DFT results

* Zn2TaN3 (space group Cmc21): DFT-r2SCAN optical dielectric constant 6.37
* BaZn3Al2 (space group Cmcm, No. 63), pair: Al Zn: a learned potential ML-potential energy change for the most favourable interchange of two atoms (ML-relaxed cells, not DFT-relaxed) 0.09 eV, E(lowest other ordering) − E(crystal) from an ML potential (ML-relaxed cells without DFT relaxation, smallest cells only unless clearly negative in another) 6 meV per atom
* SrCdSnSe4 (space group Ama2, No. 40): Boltzmann equation in r2SCAN+rVV10 off-diagonal share of the lattice thermal conductivity at 300 K from r2SCAN Boltzmann transport 11.00 %, lattice thermal conductivity anisotropy ratio κ_max/κ_min at 300 K (BTE, r2SCAN) 1.51, smallest eigenvalue of the κL tensor at 300 K (r2SCAN-BTE) 0.83 W/(m K), mean relative phonon linewidth at 300 K (BTE, r2SCAN) 2.60 %, isotropic average of the lattice thermal conductivity tensor at 300 K (Boltzmann transport, r2SCAN meta-GGA) 1.00 W/(m K), r²SCAN+rVV10 κl,avg at T = 300 K and grain size d = 20 nm 0.498 W/(m K)
* Bi5Nb3O15 (space group Pnc2, No. 30): HSE06 with spin-orbit coupling where it matters electron effective mass 0.86 m_e
* Ba2BiInS5 (space group Cmc21, No. 36): derived from AMSET without the carriers' screening of phonons (r2SCAN's bands fitted to HSE06's, with spin-orbit coupling), and from the phonons' Boltzmann equation (r2SCAN+rVV10) ZT_max (n-type, T = 900 K, κph scaled from 300 K) 0.504
* silicon(II) sulfide (space group Cmc21, No. 36): HSE06, on the structure from r2SCAN+rVV10, of the electrons alone, at long wavelengths HSE06 birefringence 0.533, refractive index n (HSE06) 2.447
* V2AlB6 (space group P6/mmm, No. 191), wavelength: 633, thickness: 10: PBEsol, from the optical spectrum intraband plasma frequency 4.00 eV
* InGa2As3 (space group Cc, No. 9): r2SCAN+rVV10 heat of formation -0.40 eV per atom